{"compound": "MgBe2P2", "space_group": "P-3m1", "system": "(11-20) face, 9.1 Å thick", "method": "PBEsol", "E_vac − E_VBM [eV]": 4.8}
{"compound": "AgCrTiS4", "space_group": "P2", "system": "neutral missing S atom (next to 2 Ag, 1 Cr and 2 Ti), 28-atom simulation cell", "method": "r²SCAN", "computed largest E_g near the Fermi energy [eV]": 0.290, "computed HOMO-LUMO gap [eV]": 0.290}
{"compound": "TiPt2Se3Te3", "space_group": "P3m1", "system": "I at the Te position (site 1 of 3), 1/12 substitution", "method": "PET-OMat-S (machine-learned potential)", "remark": "doubtful: it includes the strain energy of another functional's geometry", "substitutional energy [eV]": 0.4}
{"compound": "MnSn4Te5", "space_group": "I4", "method": "PBEsol", "remark": "not the ground state", "wavenumber of the lowest-lying optical phonon at the Brillouin zone centre (negative if imaginary) [cm^-1]": 41.30}
{"compound": "InAl3AsSb3", "space_group": "Cm", "method": "PET-OMAD-S (machine-learned potential)", "wavenumber of the lowest-lying optical phonon at the Brillouin zone centre (negative if imaginary) [cm^-1]": 35.39}
{"compound": "Nb2Al3", "space_group": "C2/m", "system": "(001) face, 14.3 Å thick", "method": "PET-OMat-S (machine-learned potential)", "surface formation energy [J/m²]": 2.5}
{"compound": "Mn2Au3Al", "space_group": "P4mm", "system": "(110) face, 7.1 Å thick", "method": "PBEsol", "vacuum work function [eV]": 4.7}
{"compound": "YScCSe", "space_group": "R3m", "system": "neutral Xe interstitial defect, 64-atom supercell, referenced to the pure elements", "method": "PET-MAD-S 1.6 (machine-learned potential)", "ΔE_f [eV]": 8.5}
{"compound": "SrMg2F6", "space_group": "P-31m", "system": "(10-11) face, 13.6 Å thick", "method": "HSE06", "remark": "doubtful: it includes the strain energy of another functional's geometry", "surface formation energy [J/m²]": 0.5}
{"compound": "Au3Ag", "space_group": "P63/mmc", "system": "(0001) surface, 7.2 Å film", "method": "HSE06", "density of states N(E) averaged over approximately E_F ± 0.2 eV [states/eV per atom]": 0.330}
{"compound": "Ga6Al4P8SbAs", "space_group": "Pm", "method": "mBEEF", "remark": "doubtful: it includes the strain energy of another functional's geometry", "ΔH_mix relative to Ga3Al2P4As (R3m) and Ga3Al2P4Sb (R3m) [meV per atom]": 2.308}
{"compound": "stannite-type Cu2CdGeTe4", "system": "Mn at the Cu position, 1/8 substitution", "method": "HSE06", "remark": "doubtful: the moment doesn't fit the electron count, so bands are partly filled on this k-mesh", "computed largest E_g near the Fermi energy [eV]": 0.492, "computed HOMO-LUMO gap [eV]": 0.000, "total magnetization of the cell [μ_B]": 4.75, "largest single-site spin moment (m_max) [μ_B]": 4.549}
{"compound": "BaFe2Se4", "space_group": "I4/m", "system": "(100) surface, 3.8 Å film", "method": "r²SCAN", "density of states N(E) averaged over approximately E_F ± 0.2 eV [states/eV per atom]": 0.362, "spin polarisation near the Fermi level [%]": 61.41, "largest single-site spin moment (m_max) [μ_B]": 2.743}
{"compound": "FeCoPdNi", "space_group": "P4mm", "system": "Mn at the Fe position, 1/8 substitution", "method": "r²SCAN", "density of states N(E) averaged over approximately E_F ± 0.4 eV [states/eV per atom]": 0.754, "spin polarisation near the Fermi level [%]": -61.74, "total magnetization of the cell [μ_B]": 49.3, "largest single-site spin moment (m_max) [μ_B]": 3.825}
{"compound": "Ca4YIn5", "space_group": "P4/mmm", "method": "LDA", "density of states N(E) averaged over approximately E_F ± 0.2 eV [states/eV per atom]": 0.495}
{"compound": "CaPtPdGa2", "space_group": "P4/nmm", "system": "(100) face, 6.1 Å thick", "method": "HSE06", "computed electronic band gap [eV]": 0.0}